ordered Zn0.2Cd0.8S0.6Te0.4 in #1 was studied in Stillinger-Weber (force field), where its polycrystalline transverse sound velocity equals 2.366 km s⁻¹ and its Debye temperature (elastic) equals 261.4 K.

Within DFT (PBEsol), K2Li2TiTe4 (potassium lithium titanium telluride) in #21 is found to have a polycrystalline transverse sound velocity of 1.362 km s⁻¹ and a Debye temperature (elastic) of 143.0 K.

Within DFT (PBEsol), ordered HgSn0.5Ge0.5As1.5P0.5 in #1 is found to have a polycrystalline transverse sound velocity of 2.006 km s⁻¹ and a Debye temperature (elastic) of 225.9 K.

ordered Cs0.75Rb0.25Sr0.5Ca0.5As in #42 was studied in SevenNet-l3i5 (machine-learned potential), where its polycrystalline transverse sound velocity equals 1.210 km s⁻¹ and its Debye temperature (elastic) equals 118.2 K.

Within DFT (PBEsol), Al2SSeTe in #8 is found to have a polycrystalline transverse sound velocity of 2.177 km s⁻¹ and a Debye temperature (elastic) of 243.0 K.

the Sr-Ag-Ga compound SrAg2Ga in #166 was studied in hybrid DFT (HSE06), where its polycrystalline transverse sound velocity equals 1.845 km s⁻¹ and its Debye temperature (elastic) equals 209.2 K.

ordered Cd0.5Hg0.5C2N2Se0.5S1.5 in #1 was studied in DFT (PBEsol), where its polycrystalline transverse sound velocity equals 0.910 km s⁻¹ and its Debye temperature (elastic) equals 107.2 K.

Within EAM (force field), the Pt-Pd-Au compound Pt8PdAu3 in #12 is found to have a polycrystalline transverse sound velocity of 1.454 km s⁻¹ and a Debye temperature (elastic) of 196.8 K.